formula; space group; case; theory; remark; result
VNa2OF4; C2/c, #15; -; r2SCAN+U; -; "root-mean-square displacement of Na along one axis at 0 K 0.067 Å; root-mean-square displacement of V along one axis at 0 K 0.043 Å; root-mean-square displacement of O along one axis at 0 K 0.073 Å; root-mean-square displacement of F along one axis at 0 K 0.066 Å"
InMg2CuSe4; Cm, #8; n-type carriers; r2SCAN + spin-orbit coupling; The undoped crystal's own electrons and holes change the coefficient by 10 μV/K or more up to 10¹⁸ per cm³ at 600 K and up to 10¹⁹ at 900 K, and the second set's often at heavier doping and lower temperature too. Those values hang on the gap, and on giving electrons and holes the same relaxation time. r2SCAN usually makes a gap too narrow. HSE06 gives these bands a gap of 1.02 eV; "maximum power factor per unit relaxation time (PF/τ) at 300 K 1.3 ×10¹⁰ W/(m K² s); maximum power factor per unit relaxation time (PF/τ) at 600 K 3.9 ×10¹⁰ W/(m K² s); maximum power factor per unit relaxation time (PF/τ) at 900 K 7.7 ×10¹⁰ W/(m K² s)"